{"formula": "LiYPt2Ga2", "sg": "P-3m1", "xc": "r²SCAN", "electrons per atom (filled shells, Y 4d)": 1.9, "band centre from the Fermi level (filled shells, Y 4d) [eV]": -2.78, "electrons per atom (filled shells, Pt 5d)": 9.0, "band centre from the Fermi level (filled shells, Pt 5d) [eV]": -3.61, "electrons per atom (filled shells, Ga 4s)": 1.2, "band centre from the Fermi level (filled shells, Ga 4s) [eV]": -6.83}
{"formula": "Y3Zn2Ga", "sg": "P-3m1", "xc": "r²SCAN", "remark": "metallic, and in good metals electrons carry most of the heat", "electronic thermal conductivity by Wiedemann Franz at 300 K [W/(m K)]": 16, "bulk over shear modulus": 1.64, "longitudinal sound speed [km/s]": 4.63, "transverse sound speed [km/s]": 2.69, "mean sound speed [km/s]": 2.98, "Debye temperature [K]": 313, "minimum lattice thermal conductivity [W/(m K)]": 0.69}
{"formula": "Sc4Ni2ZnGa", "sg": "R-3m", "xc": "r²SCAN", "field gradient's asymmetry (Ga)": 0.00, "quadrupole coupling size (Ga) [MHz]": 0.577, "highest NQR line (Ga) [MHz]": 0.288}
{"formula": "YMg2", "sg": "Fd-3m", "xc": "r²SCAN", "mean interband ε2 from 800 to 2500 nm": 37}
{"formula": "BaRh3Ge6", "sg": "Cmcm", "xc": "r²SCAN", "mean interband ε2 from 800 to 2500 nm": 24}
{"formula": "In3ICl2", "sg": "I4/mmm", "xc": "r2SCAN with spin–orbit coupling", "r2SCAN gap with the coupling [eV]": 0.69}
{"formula": "Sc4CO2N", "sg": "I4/mmm", "xc": "r²SCAN", "states at the Fermi level per eV per atom of its element (Sc 3d)": 0.30, "states at the Fermi level per eV per atom of its element (C 2p)": 0.090, "states at the Fermi level per eV per atom of its element (O 2p)": 0.028, "states at the Fermi level per eV per atom of its element (N 2p)": 0.051}
{"formula": "BiZn2SbO6", "sg": "R3", "xc": "r2SCAN shifted to the HSE06 gap", "refractive index at 589 nm (across c)": 2.14, "refractive index at 589 nm (along c)": 2.17}
{"formula": "GdCu2ScO2Se2", "sg": "P4mm", "xc": "r2SCAN shifted to the HSE06 gap", "refractive index at 589 nm (across c)": 3.02, "refractive index at 589 nm (along c)": 2.89}
{"formula": "La7Sn3", "sg": "C2/m", "xc": "r²SCAN", "volume [Å³ per atom]": 32.4}
{"formula": "TiRhPdGe", "sg": "I-4m2", "xc": "r²SCAN", "field gradient Vzz (Pd) [×10²¹ V/m²]": 3.03, "field gradient's asymmetry (Pd)": 0.00, "quadrupole coupling size (Pd) [MHz]": 48.4, "highest NQR line (Pd) [MHz]": 14.5, "field gradient Vzz (Ge) [×10²¹ V/m²]": 7.20, "field gradient's asymmetry (Ge)": 0.01}
{"formula": "Na3Th2NpN6", "sg": "C2/m", "xc": "HSE06", "theoretical least direct gap [eV]": 2.24, "theoretical band gap with spin-orbit coupling [eV]": 1.88, "theoretical least direct gap with spin-orbit coupling [eV]": 1.92}
{"formula": "Ce2O2Se", "sg": "P-3m1", "xc": "r2SCAN shifted to the HSE06 gap", "refractive index at long wavelengths": 2.26, "electronic permittivity": 5.10, "refractive index at 589 nm": 2.41, "birefringence at long wavelengths": 0.011, "birefringence at 589 nm": 0.084, "onset of direct absorption at 1 per μm [eV]": 2.71}
{"formula": "Ba2Ga4SnGe3", "sg": "P-4m2", "xc": "r²SCAN", "volume [Å³ per atom]": 24.1}
{"formula": "Ca2Cu3InGa4", "sg": "P-4m2", "xc": "r²SCAN", "elastic constant (C11) [GPa]": 122, "elastic constant (C12) [GPa]": 31.7, "elastic constant (C13) [GPa]": 61.8, "elastic constant (C33) [GPa]": 113, "elastic constant (C44) [GPa]": 36.5, "elastic constant (C66) [GPa]": 29.6}
{"formula": "Li4ScOsO6", "sg": "C2", "xc": "r²SCAN", "bulk over shear modulus": 1.65, "longitudinal sound speed [km/s]": 5.87, "transverse sound speed [km/s]": 3.40, "mean sound speed [km/s]": 3.77, "Debye temperature [K]": 532, "minimum lattice thermal conductivity [W/(m K)]": 1.6}